Calculated properties

## gas-phase reaction Lu(NEt2)3 → LuH(NEt2)2 + EtN=CHMe
ωB97M-V//PBE0-D3(BJ) results
remark: not checked against measurements; the saddle lies below the separated products
enthalpy of activation at 298 K (one step): 81.6 kJ mol⁻¹
one-step Gibbs energy of the transition state relative to the reactants at 298 K and 1 bar: 84 kJ mol⁻¹
one-step Gibbs energy of the transition state relative to the reactants at 500 K and 1 bar: 85 kJ mol⁻¹
one-step Gibbs energy of the transition state relative to the reactants at 700 K and 1 bar: 86 kJ mol⁻¹

## the gas-phase protolysis TiBr4 + CH3CH(CH3)OH → Ti(CH3CH(CH3)O)Br3 + HBr
PBE0-D3(BJ)//ωB97X-D3(BJ) results
remark: the same calculation in ωB97M-V missed its lab check on activation energies
enthalpy of activation at 298 K (singlet pathway, from separated reactants): 5.1 kJ mol⁻¹